Computed values

Crystal, System, Method, Remark, ¹⁷O QCC (C_Q) [MHz]
amorphous InGaZnO4 (cooled at 270 K/ps), "O atom (bonded to 1 In, 1 Ga and 1 Zn; 2.53 Å from the defect) at an O vacancy holding two H (charge 0; as two H on metals; the missing O was bonded to 1 In, 1 Ga and 2 Zn; nearest metals Ga at 1.8 Å, Zn at 2.0 Å, In at 2.2 Å, Zn at 2.3 Å and In at 3.6 Å)", LAK on r2SCAN geometries, "such values missed their lab check; a learned potential made the glass; the sign means little, as η is near 1", -4.27